Calculated properties

| Formula | Case | Functional | Remark | Result |
|---|---|---|---|---|
| Mo(CO)–MoSi2(110) adsorption system (tetragonal substrate, molybdenum/silicon surface termination) | - | rev-vdW-DF2 | some starts fell apart, so it may be short-lived | shortest bond from adsorbate Mo to surface Si 2.31 Å; shortest bond from adsorbate Mo to surface Mo 2.45 Å; shortest bond from adsorbate C to surface Mo 1.99 Å; Mo-C bond length within the adsorbate 2.68 Å; Mo-O bond length within the adsorbate 2.31 Å; C-O bond length within the adsorbate 1.22 Å |
| Mo(CH3NCH2)(N(CH3)2) adsorbed on Si-terminated Mo3Si(110) precovered with 14.8 Si per nm² | 1.35 nm² cell | rev-vdW-DF2 | the surface itself rearranges; the layer has a lower arrangement that the search missed | shortest bond from adsorbate Mo to surface Si 2.40 Å; shortest bond from adsorbate Mo to surface Mo 3.29 Å; shortest bond from adsorbate C to surface Si 1.93 Å; shortest bond from adsorbate N to surface Si 1.84 Å; longest Mo-N bond length within the adsorbate 2.54 Å; longest C-N bond length within the adsorbate 1.49 Å |